Calculated properties

## Na2MgHf2S6 (C2/m)
r2SCAN results
C11: 126 GPa
C12: 31.6 GPa
C13: 20.1 GPa
C22: 111 GPa
C23: 16.1 GPa
C33: 58.8 GPa

## Pb2HgCrO6 (P-1)
r2SCAN+rVV10 results
C24: 3.1 GPa
C25: 2.8 GPa
C26: -18.1 GPa
C34: 6.0 GPa
C35: 8.9 GPa
C36: 1.6 GPa